CuInSSe (C2/m) | PBEsol | energy of formation -0.39 eV/atom
ordered WSe0.5Te1.5 (Pm) | rev-vdW-DF2 | energy of formation -0.16 eV/atom
KNa2AgO2 (I4/mmm) | RPA@r2SCAN (remark: doubtful: it includes the strain energy of another functional's geometry) | energy of formation -1.12 eV/atom
MoWSi3C5 (R3m) | SevenNet-l3i5 (machine-learned potential) | energy of formation 0.13 eV/atom